Calculated properties

compound & space group & case & theory & heat of solution of W [eV] & heat of solution of W at saturation [eV] & change of volume by one atom of W [Å³] \\
\hline
Zr6C5 & C2/m & dilute W solute & DFT (r2SCAN) & 0.98 & 0.98 & -6.9 \\
zirconium carbide (Zr4C3) & #12 & tungsten dissolved at low concentration & DFT (r2SCAN) & 1.03 & 1.12 & -6.5 \\
cobalt gallium boride (Co10GaB3) & #225 & tungsten dissolved at low concentration & DFT (r2SCAN) & -0.56 & -0.02 & 0.5 \\
CoIr2 intermetallic & #71 & tungsten dissolved at low concentration & DFT (r2SCAN) & -0.90 & 0.62 & 1.1 \\